Simulation summary

orthorhombic RbY$_{2}$CuS$_{4}$ in No. 63 by r²SCAN => elastic stiffness C11 121 GPa, elastic stiffness C12 36.6 GPa, elastic stiffness C13 26.3 GPa, elastic stiffness C22 89.1 GPa, elastic stiffness C23 40.1 GPa, elastic stiffness C33 109 GPa
triclinic EuBO$_{3}$ by r²SCAN => elastic stiffness C44 31.7 GPa, elastic stiffness C55 53.8 GPa, elastic stiffness C66 47.2 GPa, elastic stiffness C14 2.0 GPa, elastic stiffness C15 -40.5 GPa, elastic stiffness C16 -33.6 GPa
monoclinic Fe$_{2}$InO$_{4}$ in No. 12 by r²SCAN+U => elastic stiffness C44 65.7 GPa, elastic stiffness C55 63.3 GPa, elastic stiffness C66 48.1 GPa, elastic stiffness C15 15.3 GPa, elastic stiffness C25 -5.0 GPa, elastic stiffness C35 -2.0 GPa
C16H14CaN2O4 in C2/c by r²SCAN+rVV10 => elastic stiffness C44 12.4 GPa, elastic stiffness C55 4.5 GPa, elastic stiffness C66 3.2 GPa, elastic stiffness C15 -5.1 GPa, elastic stiffness C25 -0.7 GPa, elastic stiffness C35 4.6 GPa
lithiowodginite (LiTa$_{3}$O$_{8}$) by r²SCAN => elastic stiffness C11 202 GPa, elastic stiffness C12 81.7 GPa, elastic stiffness C13 83.1 GPa, elastic stiffness C22 195 GPa, elastic stiffness C23 65.6 GPa, elastic stiffness C33 228 GPa
CrVO3 in P1 by r²SCAN+U => elastic stiffness C44 92.5 GPa, elastic stiffness C55 102 GPa, elastic stiffness C66 111 GPa, elastic stiffness C14 6.5 GPa, elastic stiffness C15 -5.5 GPa, elastic stiffness C16 -2.2 GPa
monoclinic Ca$_{2}$ZrNbN$_{4}$ in No. 10 by r²SCAN => elastic stiffness C11 405 GPa, elastic stiffness C12 94.2 GPa, elastic stiffness C13 86.6 GPa, elastic stiffness C22 394 GPa, elastic stiffness C23 89.3 GPa, elastic stiffness C33 370 GPa
Ca3BiP in Pnma by r²SCAN+rVV10 => elastic stiffness C44 21.2 GPa, elastic stiffness C55 26.6 GPa, elastic stiffness C66 26.1 GPa
monoclinic Ba$_{5}$(AsO$_{4}$)$_{2}$(SO$_{4}$)S in No. 6 by r²SCAN => elastic stiffness C44 29.1 GPa, elastic stiffness C55 29.1 GPa, elastic stiffness C66 28.7 GPa, elastic stiffness C15 1.7 GPa, elastic stiffness C25 0.3 GPa, elastic stiffness C35 0.8 GPa
tetragonal CeRh$_{2}$B$_{2}$C in No. 139 by r²SCAN => elastic stiffness C11 297 GPa, elastic stiffness C12 166 GPa, elastic stiffness C13 152 GPa, elastic stiffness C33 325 GPa, elastic stiffness C44 34.9 GPa, elastic stiffness C66 142 GPa
rhombohedral Nb$_{2}$MoTe$_{2}$Se$_{4}$ in No. 160 by r²SCAN+rVV10 => elastic stiffness C11 142 GPa, elastic stiffness C12 44.1 GPa, elastic stiffness C13 11.3 GPa, elastic stiffness C33 44.0 GPa, elastic stiffness C44 11.6 GPa, elastic stiffness C14 1.5 GPa
triclinic C$_{22}$H$_{30}$FeO$_{4}$ in No. 2 by r²SCAN+rVV10 => elastic stiffness C11 20.6 GPa, elastic stiffness C12 7.7 GPa, elastic stiffness C13 4.3 GPa, elastic stiffness C22 20.0 GPa, elastic stiffness C23 8.6 GPa, elastic stiffness C33 23.2 GPa